{"compound": "Ba4Ti3O10", "space_group": "Cmce", "system": "at 6 GPa", "method": "r²SCAN", "calculated E_g [eV]": 2.25}